Task: estimate the rev-vdW-DF2//r2SCAN+rVV10 result for a neutral C atom on Si's site in Si(001)-(2×1):Cl (2.36 nm² surface cell) (remark: r2SCAN+rVV10 missed its lab check).
Answer: E(top layer) − E(layer 9) 0.76 eV, segregation energy from layer 9 to layer 2, negative if favorable -0.48 eV, E_seg(9→3), inter-row site, negative = favourable 0.35 eV, energy change on moving the atom from the ninth to the third layer, beneath a dimer row -0.42 eV, segregation energy from the ninth to the fourth atomic layer (between the dimer rows), negative if favourable 0.24 eV and segregation energy from layer 9 to layer 4 (beneath a dimer row), negative if favorable -0.38 eV

Task: estimate the rev-vdW-DF2//r2SCAN+rVV10 result for a neutral Si atom on Ge's site in Cl-covered Ge(001)-2×1 (1.28 nm² cell) (remark: r2SCAN+rVV10 missed its lab check).
Answer: E(top layer) − E(layer 9) -0.33 eV, segregation energy from layer 9 to layer 2, negative if favorable 0.03 eV, E_seg(9→3), inter-row site, negative = favourable 0.03 eV, energy change on moving the atom from the ninth to the third layer, beneath a dimer row -0.02 eV, segregation energy from the ninth to the fourth atomic layer (between the dimer rows), negative if favourable 0.04 eV and segregation energy from layer 9 to layer 4 (beneath a dimer row), negative if favorable -0.04 eV